Calculated properties

Ba2AlSiP (P-1), neutral P vacancy, 30-atom cell / PBEsol / average displacement of first-nearest-neighbor atoms away from the defect site -0.224 angstrom / maximum change in position of a host atom 0.234 angstrom
Co6 Mn1 P4 (No. 187), neutral V_Co (11-fold site), cell size N_atoms = 33 / r²SCAN / average displacement of first-nearest-neighbor atoms away from the defect site -0.021 angstrom / maximum change in position of a host atom 0.107 angstrom
Pt12 Sn3 Ti1 (No. 123), neutral V_Pt (site 4 of 5), cell size N_atoms = 32 / r²SCAN / average displacement of first-nearest-neighbor atoms away from the defect site -0.044 angstrom / maximum change in position of a host atom 0.147 angstrom
Mo14 Ta1 W1 (No. 123), neutral Ta_Mo (site 5 of 5), cell size N_atoms = 32 / r²SCAN / average displacement of first-nearest-neighbor atoms away from the defect site 0.024 angstrom / maximum change in position of a host atom 0.032 angstrom